{"compound": "MoCr4", "space_group": "#87", "method": "MACE-MPA-0 (machine-learned potential)", "elastic constant C44 [GPa]": 85.99, "Poisson's ratio (Hill average)": 0.314, "longitudinal speed of sound in a polycrystal [km/s]": 7.025, "transverse speed of sound in a polycrystal [km/s]": 3.661, "elastic Debye temperature [K]": 522.1}
{"compound": "Cd5HgS2Se4", "space_group": "#143", "method": "SevenNet-0 (machine-learned potential)", "elastic constant C44 [GPa]": 11.72, "Poisson's ratio (Hill average)": 0.368}
{"compound": "Nb2CuC", "space_group": "#194", "method": "PET-OMat-S (machine-learned potential)", "elastic constant C44 [GPa]": 53.11, "Poisson's ratio (Hill average)": 0.326, "longitudinal speed of sound in a polycrystal [km/s]": 5.658, "transverse speed of sound in a polycrystal [km/s]": 2.876, "elastic Debye temperature [K]": 396.0}
{"compound": "alpha-AgGaO2", "space_group": "#166", "method": "DFT-r2SCAN", "elastic constant C44 [GPa]": 13.50, "Poisson's ratio (Hill average)": 0.362}
{"compound": "Cs2MgCl4", "space_group": "#139", "method": "DFT-r2SCAN", "elastic constant C44 [GPa]": 4.10, "Poisson's ratio (Hill average)": 0.316, "longitudinal speed of sound in a polycrystal [km/s]": 3.184, "transverse speed of sound in a polycrystal [km/s]": 1.652, "elastic Debye temperature [K]": 174.2}
{"compound": "Co3CuAl4", "space_group": "#123", "method": "MACE-MPA-0 (machine-learned potential)", "elastic constant C44 [GPa]": 118.0, "Poisson's ratio (Hill average)": 0.280, "longitudinal speed of sound in a polycrystal [km/s]": 6.918, "transverse speed of sound in a polycrystal [km/s]": 3.823, "elastic Debye temperature [K]": 555.3}
{"compound": "ordered Mg0.25Zn0.75Rh", "space_group": "#166", "method": "PET-MAD-S 1.6 (machine-learned potential)", "elastic constant C44 [GPa]": 64.22, "Poisson's ratio (Hill average)": 0.300, "longitudinal speed of sound in a polycrystal [km/s]": 5.164, "transverse speed of sound in a polycrystal [km/s]": 2.760, "elastic Debye temperature [K]": 384.7}
{"compound": "Cs2AgAuF6", "space_group": "#139", "method": "DFT-PBEsol", "elastic constant C44 [GPa]": 9.63, "Poisson's ratio (Hill average)": 0.327, "longitudinal speed of sound in a polycrystal [km/s]": 2.823, "transverse speed of sound in a polycrystal [km/s]": 1.432, "elastic Debye temperature [K]": 180.0, "hole mass (harmonic mean over directions) [m_e]": 0.765}
{"compound": "ordered Mg0.25Hg0.5Zn0.25S", "space_group": "#156", "method": "PET-MAD-S 1.6 (machine-learned potential)", "elastic constant C44 [GPa]": 15.42, "Poisson's ratio (Hill average)": 0.362}
{"compound": "SrMg2Cu2Sn2", "space_group": "#166", "method": "PET-MAD-S 1.6 (machine-learned potential)", "elastic constant C44 [GPa]": 29.25, "Poisson's ratio (Hill average)": 0.228, "longitudinal speed of sound in a polycrystal [km/s]": 4.232, "transverse speed of sound in a polycrystal [km/s]": 2.511, "elastic Debye temperature [K]": 294.3}
{"compound": "YCu2Si2", "space_group": "#69", "method": "MACE-MPA-0 (machine-learned potential)", "elastic constant C44 [GPa]": 81.36, "Poisson's ratio (Hill average)": 0.257, "longitudinal speed of sound in a polycrystal [km/s]": 6.032, "transverse speed of sound in a polycrystal [km/s]": 3.451, "elastic Debye temperature [K]": 453.3}
{"compound": "Zr2NbCN2", "space_group": "#164", "method": "PET-OMat-S (machine-learned potential)", "elastic constant C44 [GPa]": 176.2, "Poisson's ratio (Hill average)": 0.248, "longitudinal speed of sound in a polycrystal [km/s]": 7.845, "transverse speed of sound in a polycrystal [km/s]": 4.538, "elastic Debye temperature [K]": 654.5}
{"compound": "Y2VIr3", "space_group": "R-3m", "method": "PET-OMAD-S (machine-learned potential)", "elastic constant C44 [GPa]": 44.93, "Poisson's ratio (Hill average)": 0.319, "longitudinal speed of sound in a polycrystal [km/s]": 4.594, "transverse speed of sound in a polycrystal [km/s]": 2.370, "elastic Debye temperature [K]": 305.3}
{"compound": "ScPd4Ga2Al", "space_group": "#166", "method": "PET-OMat-S (machine-learned potential)", "elastic constant C44 [GPa]": 28.77, "Poisson's ratio (Hill average)": 0.375, "longitudinal speed of sound in a polycrystal [km/s]": 4.546, "transverse speed of sound in a polycrystal [km/s]": 2.034, "elastic Debye temperature [K]": 273.5}
{"compound": "CdSb2", "space_group": "P-3m1", "method": "PET-MAD-S 1.6 (machine-learned potential)", "elastic constant C44 [GPa]": 22.15, "Poisson's ratio (Hill average)": 0.302, "longitudinal speed of sound in a polycrystal [km/s]": 3.117, "transverse speed of sound in a polycrystal [km/s]": 1.660, "elastic Debye temperature [K]": 181.8}
{"compound": "Pt8Si", "space_group": "#139", "method": "PET-MAD-S 1.6 (machine-learned potential)", "elastic constant C44 [GPa]": 50.91, "highest zone-centre vibration of the computed cell [cm⁻¹]": 185.7, "Poisson's ratio (Hill average)": 0.449, "longitudinal speed of sound in a polycrystal [km/s]": 3.602, "transverse speed of sound in a polycrystal [km/s]": 1.099, "elastic Debye temperature [K]": 151.1}
{"compound": "K2TeBr4", "space_group": "#139", "method": "DFT-PBEsol", "elastic constant C44 [GPa]": 4.05, "highest zone-centre vibration of the computed cell [cm⁻¹]": 165.2, "Poisson's ratio (Hill average)": 0.274, "longitudinal speed of sound in a polycrystal [km/s]": 2.298, "transverse speed of sound in a polycrystal [km/s]": 1.283, "elastic Debye temperature [K]": 129.9}
{"compound": "WMo2Ru3", "space_group": "P-6m2", "method": "PET-OMat-S (machine-learned potential)", "elastic constant C44 [GPa]": 97.25, "Poisson's ratio (Hill average)": 0.350, "longitudinal speed of sound in a polycrystal [km/s]": 5.445, "transverse speed of sound in a polycrystal [km/s]": 2.616, "elastic Debye temperature [K]": 356.2}
{"compound": "Sc2TiZn3", "space_group": "#123", "method": "PET-MAD-S 1.6 (machine-learned potential)", "elastic constant C44 [GPa]": 57.19, "Poisson's ratio (Hill average)": 0.304, "longitudinal speed of sound in a polycrystal [km/s]": 4.944, "transverse speed of sound in a polycrystal [km/s]": 2.625, "elastic Debye temperature [K]": 336.6}
{"compound": "Mg4Pt5Al", "space_group": "#123", "method": "PET-OMAD-S (machine-learned potential)", "elastic constant C44 [GPa]": 80.00, "Poisson's ratio (Hill average)": 0.302, "longitudinal speed of sound in a polycrystal [km/s]": 4.261, "transverse speed of sound in a polycrystal [km/s]": 2.270, "elastic Debye temperature [K]": 305.2}
{"compound": "Ca2AuO2Cl", "space_group": "#166", "method": "HISS", "elastic constant C44 [GPa]": 19.28, "Poisson's ratio (Hill average)": 0.329, "longitudinal speed of sound in a polycrystal [km/s]": 4.455, "transverse speed of sound in a polycrystal [km/s]": 2.248, "elastic Debye temperature [K]": 282.0}
{"compound": "Ba2Pd6SiAs", "space_group": "#166", "method": "PET-MAD-S 1.6 (machine-learned potential)", "elastic constant C44 [GPa]": 21.49, "Poisson's ratio (Hill average)": 0.381, "longitudinal speed of sound in a polycrystal [km/s]": 4.059, "transverse speed of sound in a polycrystal [km/s]": 1.777, "elastic Debye temperature [K]": 215.3}
{"compound": "ordered Hg0.4Zn0.6Se0.2Te0.8", "space_group": "#160", "method": "PET-MAD-S 1.6 (machine-learned potential)", "elastic constant C44 [GPa]": 16.13, "Poisson's ratio (Hill average)": 0.317, "longitudinal speed of sound in a polycrystal [km/s]": 3.263, "transverse speed of sound in a polycrystal [km/s]": 1.688, "elastic Debye temperature [K]": 181.0}
{"compound": "IrRh3Cu3", "space_group": "P63/m", "method": "PET-MAD-S 1.6 (machine-learned potential)", "elastic constant C44 [GPa]": 63.83, "Poisson's ratio (Hill average)": 0.332, "longitudinal speed of sound in a polycrystal [km/s]": 4.984, "transverse speed of sound in a polycrystal [km/s]": 2.500, "elastic Debye temperature [K]": 354.8}